Calculations on Ag at the coincidence boundary between Mo (110) and hexagonal wurtzite AlN (000-1) terminated by N (one solute atom per 0.84 nm², matched at 6:5 surface cells, rotated by 19.5°, AlN strained by 1.4% and -0.6%) with r²SCAN (remark: not checked against measurements; an idealized interface, with no sites tried inside the AlN; includes a transfer of charge that parted faces wouldn't have) yield a free-surface segregation energy of a solute from a substitutional site in bulk Mo to the AlN fracture surface (negative if bound) of -1.95 eV.

With r²SCAN, we obtain for Mg-segregated Mo(110)/3C-SiC(111) coincidence interface, Si-terminated (one solute atom per 0.84 nm², matched at 6:5 surface cells, rotated by 19.5°, SiC strained by 2.3% and 0.2%) (remark: not checked against measurements; an idealized interface, with no sites tried inside the SiC) a free-surface segregation energy of a solute from a substitutional site in bulk Mo to the Mo fracture surface (negative if bound) of -1.56 eV.

With r²SCAN, we obtain for Fe at the coincidence interface of Mo(110) with Ti-terminated TiN(111) (one solute atom per 0.98 nm², matched at 14:13 surface cells, rotated by 0.8°, TiN strained by 0.2% and -2.7%) (remark: not checked against measurements; an idealized interface, with no sites tried inside the TiN) a free-surface segregation energy of a solute from a substitutional site in bulk Mo to the Mo fracture surface (negative if bound) of -0.42 eV.

Calculations on Zr segregant at the Ta-terminated Mo(110)/WC-type TaN(0001) coincidence interface (one solute atom per 1.05 nm², matched at 15:14 surface cells, rotated by 0.4°, TaN strained by 1.4% and -0.7%) with r²SCAN (remark: not checked against measurements; an idealized interface, with no sites tried inside the TaN; the host has moments that may be an artifact) yield a free-surface segregation energy of a solute from a substitutional site in bulk Mo to the TaN fracture surface (negative if bound) of -0.29 eV.

With r²SCAN, we obtain for Na-doped Σ5 (210)[001] symmetric tilt grain boundary of bcc Mo (one solute atom per 0.89 nm²) (remark: not checked against measurements) an E(solute at its most stable site on either fracture surface) − E(solute on a substitutional site in bulk Mo) of -4.48 eV.

With r²SCAN, we obtain for Cu at the coincidence interface of Mo(110) with Ti(0001) (one solute atom per 1.05 nm², matched at 15:14 surface cells, rotated by 0.4°, Ti strained by 1.4% and -0.6%) (remark: not checked against measurements; an idealized interface, with no sites tried inside the Ti; the partner has distorted; may depend strongly on the coverage; the host has moments that may be an artifact) an energy of segregation to the free titanium fracture surface from substitutional solution in bulk molybdenum (negative when exothermic) of -0.69 eV.

Calculations on V at the Mo(110)/β-Si3N4(0001) coincidence interface (one solute atom per 1.05 nm², matched at 15:2 surface cells, rotated by 19.5°, Si3N4 strained by 3.6% and 1.5%) with r²SCAN (remark: not checked against measurements; an idealized interface, with no sites tried inside the Si3N4; the fracture surfaces are metastable) yield a free-surface segregation energy of a solute from a substitutional site in bulk Mo to the Mo fracture surface (negative if bound) of -0.05 eV.

Calculations on Ni segregated to the coincidence interface between Mo(110) and body-centered cubic Ta(110) (one solute atom per 0.63 nm², matched at 9:8 surface cells, rotated by 19.5°, Ta strained by 1.1% and 1.1%) with r²SCAN (remark: not checked against measurements; an idealized interface, with no sites tried inside the Ta; an atom of the conductor has entered the other material) yield an energy of segregation to the free tantalum fracture surface from substitutional solution in bulk molybdenum (negative when exothermic) of -2.18 eV.